Simulation summary

Calculations on a H interstitial defect paired with an O-site vacancy in C-type yttrium sesquioxide (charge -1, atom: Y with 5 O at 2.25 to 2.36 Å and 1 H at 2.28 Å, 2.3 Å from the defect) with PBEsol ΔSCF on r²SCAN geometries (remark: such values missed their lab check, which had only other elements) yield a core-level Y 3d binding-energy shift (relative to the same site in the perfect crystal) of -0.67 eV and a core-level Y 3d binding-energy shift (relative to the mean over Y's sites in the perfect crystal) of -0.59 eV. Calculations on the gas-phase reaction ZrI(NMe2)3 → Zr(NMe2)3 + I with r²SCAN-D4//PBE0-D3(BJ) (remark: not checked against measurements) yield a bond dissociation enthalpy at 298 K of 383.0 kJ/mol. Calculations on the etch step (*Ge)2(*GeH)GeH + H2(g) → (*Ge)(*GeH)GeH2 + *GeH (H2 breaking the Ge-Ge back bond) on Ge(100)-(2×1), with one H on each dimer atom (1.28 nm² cell) with HSE06-D3(BJ)//r²SCAN+rVV10 with a ωB97M-V cluster correction (remark: r2SCAN+rVV10 missed its lab check on barriers) yield an activation barrier (from the adsorbed state) of 2.90 eV, a transition-state energy (relative to the separated reactants) of 2.82 eV, a reverse barrier of 2.12 eV and an overall barrier (largest rise from any state to a later one) of 2.90 eV. With PBEsol, we obtain for the Σ3 [1-10] asymmetric tilt grain boundary joining the (55-1) and (117) planes in rocksalt HfN (remark: not checked against measurements; the cut leaves faces that lie above the crystal's plain ones) a work of separation of 3.93 J/m². With r²SCAN-D4//ωB97X-D3(BJ), we obtain for the dipolar dissociation (DD) channel e⁻ + HfCl3(NH3) → Cl⁻ + [HfCl2(NH3)]⁺ + e⁻ (gas phase) (remark: not checked against measurements) a thermochemical threshold energy at 0 K of 7.59 eV. Calculations on the reaction CH3O* → HCHO* + H* on N/Ti-terminated TiN(100) with rev-vdW-DF2 (remark: this method missed its lab check) yield an activation barrier from the adsorbed reactant of 1.69 eV. With rev-vdW-DF2, we obtain for H2 + Cl → HCl + H (all species adsorbed on Si-terminated IrSi(011), unit cell with b < a < c) a H-H distance in the transition state (breaking bond) of 1.14 Å, a H-Cl distance in the transition state (forming bond) of 1.49 Å, a magnitude of the transition state's imaginary frequency (rigid slab) of 533 cm-1, a net Bader charge on the adsorbate in the transition state of -0.65 e and a zero-point correction to the forward barrier of 0.00 eV. Calculations on Sc,Nb-codoped polar orthorhombic ZrO2 (Pca2₁) with 3.12% Sc and 3.12% Nb on the cation sites (no applied stress, one SQS realization with cell contents Zr30ScNbO64) with r²SCAN+rVV10 (remark: not checked against measurements) yield a lattice constant a of 5.265 Å, a lattice constant b of 5.053 Å and a lattice constant c of 5.077 Å. With optB88-vdW//rev-vdW-DF2, we obtain for the reaction Ir(MeCp)(cod)* + O* → Ir(cod)* + cyclo[C(CH3)(O)CHCHCHCH]* on Ir(211) precovered with 7.7 O per nm² (1.82 nm² cell, cod: 1,5-cyclooctadiene) (remark: the same calculation in rev-vdW-DF2 missed its lab check on clean surfaces' barriers; an adsorbed state may be short-lived; the path may rise further; the barrier may be too low, as DFT didn't follow the whole path; only an estimate, as no saddle converged) an activation barrier from the separately adsorbed reactants of 2.36 eV. With optB88-vdW//r²SCAN+rVV10, we obtain for the reaction Mo(NMe2)4 → C8H23MoN4* + H* (by C-H scission; Mo(NMe2)4 = tetrakis(dimethylamido)molybdenum) on W(110) (clean surface) (1.13 nm² of surface per supercell) (remark: not checked against measurements; other bonds change too) a reaction energy (from the separated reactants to the adsorbed products) of -5.16 eV. Calculations on water attack on cluster-modeled InSb (InCl2(H2O)-SbH2) with In-Sb bond rupture in aqueous solution (hydrolysis in pure water, 3 additional explicit water molecules) with r²SCAN-D4/SMD//B3LYP-D4 (remark: this method missed its lab check; the change with temperature is unreliable; the metal has fewer neighbors than in many solids, so may react far more easily than its film; the metal may hold too few waters; ωB97M-V's barriers on metals are below measured ones) yield a log10 of the Eyring rate per bond in s⁻¹ (80 °C, in pure water) of -4.8 and a log10 of the Eyring rate per bond in s⁻¹ (160 °C, in pure water) of -3.1. With HSE06 on r²SCAN geometries, we obtain for an O atom (bonded to 1 In, 1 Ga and 1 Zn; 2.86 Å from the defect) at an O vacancy holding one H (charge -1; as H on metal; the missing O was bonded to 2 Ga and 1 Zn; nearest metals Ga at 1.7 Å, Ga at 1.8 Å, Zn at 3.1 Å, Zn at 3.3 Å and In at 3.4 Å) in reduced-density amorphous InGaZnO4 (ρ = 5.24 g cm⁻³) (remark: such values missed their lab check; a learned potential made the glass; metals trap two of the electrons, and in HSE06 such forms are almost never as stable as charge +1) a quadrupole coupling C_Q of ¹⁷O of 5.22 MHz. Calculations on the gas-phase dissociation AlMe2(O2CH) → AlMe2 + O2CH with r²SCAN-D4//ωB97X-D3(BJ) (remark: not checked against measurements) yield a bond dissociation energy at 0 K of 5.66 eV. Calculations on the (113) surface of TiSi2 [Fddd] (outer planes as cut: Si/Si/Si/Ti at depths of 0.0/0.2/0.8/1.0 Å, axes: 4.8 × 8.3 × 8.5 Å) with r²SCAN+rVV10//rev-vdW-DF2 (remark: not checked against measurements) yield a surface energy (at mid-range chemical potentials) of 2.10 J/m2. Calculations on the band of the symmetric C-H stretch of CH3 bonded to Si (9 modes per cell) on amorphous SiO2 with 2.1 OSiMe3 and 2.1 OH per nm² (1.5 nm² cell) with rev-vdW-DF2 (remark: not checked against measurements; one small patch, and a learned potential made the glass) yield an infrared intensity (per cell, field normal to the surface) of 14 km/mol. With PBEsol on HSE06 geometries, we obtain for the model's 2 In atoms bonded to four O in the amorphous InGaZnO4 in a stack of amorphous SiO2 on amorphous InGaZnO4 (remark: atoms' shifts narrowly missed their lab check; one small model of the interface) a mean initial-state In 3d binding-energy shift (relative to the mean line inside the amorphous InGaZnO4) of 0.30 eV, a lowest initial-state In 3d binding-energy shift (relative to the mean line inside the amorphous InGaZnO4) of 0.18 eV and a highest initial-state In 3d binding-energy shift (relative to the mean line inside the amorphous InGaZnO4) of 0.41 eV.